DFT results

Compound & System & Functional & Remark & Reaction energy for uptake of the ligand [eV] \\
\hline
6-fold site of α-AlF3(01-12) & reaction Al* + TMEDA(g) → Al(TMEDA)* (TMEDA = tetramethylethylenediamine) at a top Al atom (originally bonded to 6 F), cell area 1.92 nm² & r2SCAN+rVV10 & not checked against measurements & -3.01 \\
(01-12) FeF3 at the fivefold site & reaction FeCl2* + F* + HCl(g) → FeCl3* + HF(g) at a top Fe atom (originally bonded to 5 F), cell area 1.33 nm² & HSE06-D3(BJ)//r2SCAN+rVV10 & not checked against measurements; a state may be metastable & 0.70 \\
β-ZrF4(100) & reaction Zr(dmae)2* + F* + Hdmae(g) → Zr(dmae)3* + HF(g) (dmae = 2-dimethylaminoethoxide) at a top Zr atom (originally bonded to 6 F), 1.54 nm² cell & r2SCAN+rVV10 & not checked against measurements; a state may be metastable & 0.24 \\
amorphous ZrF4 & reaction Zr(acac)3* + F* + Hacac(g) → Zr(acac)4* + HF(g) at a top Zr atom (originally bonded to 6 F), 1.39 nm² cell & HSE06-D3(BJ)//r2SCAN+rVV10 & not checked against measurements; a state may be metastable; crowded by its periodic images; one site of one small amorphous model & 0.79 \\
m-ZrO2(-111) fluorinated to 18.0 F per nm² & reaction Zr* + pyridine(g) → Zr(py)* (py = pyridine) at a top Zr atom (originally bonded to 6 F; already out on the surface, 6.4 Å from its lattice site), rebuilt surface structure, A_cell = 1.33 nm² & HSE06-D3(BJ)//r2SCAN+rVV10 & not checked against measurements; includes a rearrangement of the surface; the surface has many rebuilt forms, and lower ones may exist; the surface is metastable, as it has a lower form & -1.80 \\